Simulation summary

a-InZnO (In:Zn = 5:1), Zn atom (bonded to 5 O at 1.97 to 2.24 Å), non-defective cell, melt-quench realization 7
functional: LAK on r2SCAN geometries
remark: such values missed their lab check; a learned potential made the glass
⁶⁷Zn quadrupole coupling C_Q (eQV_zz/h): -18.0 MHz

HCHO(ads) → HCO(ads) + H(ads) on Ru(0001) at a CH2CHCHCH2 precoverage of 2.0 nm⁻², lateral cell area: 1.02 nm²
functional: harmonic transition-state theory on r2SCAN+rVV10//rev-vdW-DF2
remark: the same calculation in rev-vdW-DF2 missed its lab check on clean surfaces' barriers; an adsorbed state may be short-lived
log₁₀(k_−1/s⁻¹), reverse step, per site with θ = 1 for each reacting adsorbate, T = 300 °C: 8.8